Co₁₀Ag₃Pd [Pm]
functional: EAM (force field)
Hill-averaged shear modulus G_H: 53.77 GPa
polycrystalline Young's modulus (Hill): 145.2 GPa
highest Γ-point phonon frequency of the simulation cell: 290.6 cm⁻¹
mixing energy relative to Co₅Pd₂ and Co₅Ag₂ in the R-3m structure: 6.462 meV/atom
Poisson's ratio ν_H in the Hill approximation: 0.350
isotropic aggregate V_P: 4.981 km s⁻¹